Computed values

Crystal & Space group & Method & Number of electrons in occupied 3d states per Cu atom & Occupied Cu 3d band center relative to the Fermi level [eV] & Number of electrons in occupied 3p states per Al atom & Occupied Al 3p band center relative to the Fermi level [eV] \\
\hline
Al15Cu2La5Pt3 & #107 & DFT (r2SCAN) & 9.7 & -3.56 & 2.2 & -2.96 \\